Task: estimate the r²SCAN+rVV10 result for a bilayer of α-In2Se3-type Ga2Te3 (fourfold side down) in AbBcA AbBcA stacking (sites lettered from the bottom, anions in capitals) (remark: not checked against measurements; rough, as the gap is nearly or fully closed; a layer's own planes slip at some shifts, so it may keep its form only by symmetry).
Answer: energy relative to AbBcA BcCaB stacking 100.12 meV per unit cell, interlayer spacing between the facing atomic planes 4.246 Å and electrostatic potential step (vacuum above minus below) -1232.6 mV